GGA-PBEsol predicts that Pd₂CuIn in P3m1 has a stiffness matrix element C13 of 110.3 GPa, a stiffness matrix element C33 of 254.0 GPa, a stiffness matrix element C44 of 51.41 GPa, a VRH Poisson's ratio of 0.369, a speed of sound (longitudinal, polycrystalline) of 4.280 km/s and a transverse wave speed cT in a polycrystalline solid of 1.952 km/s.

GGA-PBEsol predicts that a substitutional tantalum impurity at the vanadium site (Ta_V) in NbVO₅ in Pnma (site fraction 1/4) has a calculated largest spacing between adjacent energy levels near the Fermi level of 2.014 eV and a calculated gap between the highest occupied and lowest unoccupied levels of 2.014 eV.

HSE predicts that the (100) surface of Cs2CuAuBr6 in I4/mmm (15.1 Å film) has a CBM depth below vacuum of 4.91 eV.

MACE-MPA-0 (machine-learned potential) gives Rb₄RhO₄ in C2/m a Debye temperature derived from elastic moduli of 207.6 K.

r2SCAN+rVV10 predicts that Ge₂AlTaO₆ in R3 has a calculated bandgap energy of 2.35 eV.

PET-OMat-S (machine-learned potential) predicts that SmAu₂Si₂ in I4/mmm has a formation energy per atom of -0.63 eV/atom.

HSE gives the (001) surface of magnesium silicide (Mg₂Si) in Pnma (4.0 Å thick film) (remark: doubtful: it includes the strain energy of another functional's geometry) a surface energy per unit area of 0.69 J m⁻².

HSE gives a neutral aluminum antisite on the tungsten site (Al_W) in Ti₄WAl₂C₃ in R3m (40-atom supercell, referenced to the pure elements) (remark: doubtful: it includes the strain energy of another functional's geometry) an E_f of 1.17 eV.

DFT-LDA predicts that RuIrPd(11-20) surface in P3m1 (6.8 Å thick film) (remark: doubtful: it includes the strain energy of another functional's geometry) has a surface energy per unit area of 3.38 J m⁻².

PBEsol+DMFT predicts that Ti₄C₂O(001) surface in C2/m (9.2 Å thick film) has a largest screened d-shell local moment in the paramagnetic phase of 0.228 μB, a maximum instantaneous local moment of a d shell of 1.551 μB and a ratio of the quasiparticle effective mass to the band mass of 1.209.

r²SCAN gives a neutral rhodium antisite on the gold site (Rh_Au) (14-fold site) in Ca₄RhAu₃ in R-3m (32-atom supercell, referenced to the pure elements) (remark: doubtful) an E_f of 0.85 eV.

HSE gives the neutral hydrogen vacancy (V_H) in SrH₄O₂I₂ in C2/m (27-atom supercell, referenced to the pure elements) an E_f of 2.92 eV.